DFT results

formula & symmetry & system & lab value & theory & remark & result \\
\hline
WMoSTe3 & Cm & Sb substituting for Te (site 1 of 3), 1 in 12 & - & r2SCAN+rVV10 & doubtful: the moment doesn't fit the electron count, so bands are partly filled on this k-mesh & net spin moment of the cell 0.578 μB; largest spin moment on one atom 0.107 μB \\
tetragonal NiRuSc2 & No. 123 & (110)-oriented surface, 13.5 Å film & - & BEEF-vdW & - & density of states within about 0.2 eV of the Fermi level 0.596 states/eV per atom \\
WIrCo2 & Ama2 & Mn substituting for Co (next to 6 Co, 2 Ir and 4 W), 1 in 16 & - & DFT (PBEsol) & - & density of states within about 0.4 eV of the Fermi level 0.795 states/eV per atom; spin polarisation near the Fermi level 0.41 %; largest spin moment on one atom 0.484 μB \\
tetragonal InFrO2 & No. 122 & - & - & DFT (PBEsol) & - & elastic Debye temperature 184.3 K \\
HfOsAs & P-62m & (10-10) surface, 11.3 Å film & bulk HfOsAs (C22 (Fe2P type), P-62m): band gap 0 eV (a metal, no gap) & HSE06 hybrid DFT & - & calculated band gap 0.00 eV \\
monoclinic V2ZnO6 & No. 5 & magnesium-on-vanadium substitution (Mg_V), 1 in 8 & - & DFT (PBEsol) & - & lattice constant a 9.823 Å; lattice constant b 3.578 Å; lattice constant c 6.869 Å; mean distance from the doped site to its 2 nearest neighbours 1.961 Å; change in volume per atom 0.211 % \\
cubic TaBaO3 & No. 221 & - & - & DFT-LDA & - & Poisson's ratio (Hill average) 0.290; longitudinal speed of sound in a polycrystal 6.130 km/s; transverse speed of sound in a polycrystal 3.334 km/s; elastic Debye temperature 468.9 K \\
Mg2MoPd9 & P4/mmm & neutral Pd vacancy (site 3 of 4), 48-atom cell & - & vdW-DF3-opt1 & - & density of states within about 0.4 eV of the Fermi level 0.774 states/eV per atom \\
monoclinic RuTi3Zr2N6 & No. 12 & (010)-oriented surface, 13.8 Å film & - & SG4 & - & density of states within about 0.2 eV of the Fermi level 0.695 states/eV per atom \\
tetragonal PdRh3 & No. 123 & - & - & HSE06 hybrid DFT & doubtful: it includes the strain energy of another functional's geometry & energy of formation 0.06 eV/atom \\
rhombohedral TiSi5C6 & No. 146 & neutral antisite carbon on the silicon sublattice (CSi) (site 1 of 3), 48-atom cell, from the pure elements & - & r2SCAN meta-GGA & - & defect formation energy 4.31 eV \\
Co2Pt2Ni3 & Cm & - & - & r2SCAN meta-GGA & - & density of states within about 0.4 eV of the Fermi level 1.001 states/eV per atom; spin polarisation near the Fermi level -68.32 %; largest spin moment on one atom 1.976 μB \\
orthorhombic Mo4WNb2 & No. 42 & - & - & DFT (PBEsol) & - & volume 15.9 Å³/atom \\
hexagonal AlGa2Sb3 & No. 186 & (10-10)-oriented surface, 7.5 Å film & - & HISS+SOC & - & calculated band gap 1.28 eV \\
Mg3Sc9O2 & P-3m1 & Cu substituting for Mg (site 2 of 2), 1 in 6 & - & DFT (PBEsol) & - & density of states within about 0.4 eV of the Fermi level 0.954 states/eV per atom \\
α-V2Cu3O8 & No. 2 & tungsten-on-vanadium substitution (W_V), 1 in 4 & - & DFT (PBEsol) & - & substitution energy 0.43 eV \\